First-principles data

amorphous Ga$_{0.6}$Si$_{0.4}$O$_{1.46}$N$_{0.16}$/gallium nitride interface by r2SCAN meta-GGA (remark: a learned potential made the glass) -> dielectric film density 3.484 g/cm³, ε$_∞$ of the gate dielectric 2.761
amorphous Si0.6B0.4O1.8 on 4H-SiC by r2SCAN meta-GGA (remark: a learned potential made the glass) -> dielectric film density 1.946 g/cm³, ε$_∞$ of the gate dielectric 2.038
amorphous Ga$_{0.9}$Y$_{0.1}$O$_{1.5}$/4H-SiC interface by r2SCAN meta-GGA (remark: a learned potential made the glass) -> dielectric film density 4.998 g/cm³, ε$_∞$ of the gate dielectric 3.418
amorphous Ta$_{0.6}$Zn$_{0.4}$O$_{1.63}$N$_{0.18}$/germanium interface by r2SCAN meta-GGA (remark: a learned potential made the glass; this method failed its lab check) -> dielectric film density 7.014 g/cm³, ε$_∞$ of the gate dielectric 4.256